- aqueous oxidation of the Si-Si bond of SiH(OSiH3)(SiH3)-SiH3 (a cluster model of silicon's native oxide) by HO2⁻, 3 further explicit waters, etchant at 1 mol/L, multistep oxidation: PBE0-D3(BJ)/SMD//B3LYP-D4 (remark: this method missed its lab check) Gibbs energy barrier at 25 °C (largest rise from the reactants or any minimum reached first) 34.0 kJ/mol, log10 of the Eyring rate per bond in s⁻¹ (25 °C, 1 mol/L of etchant) 6.8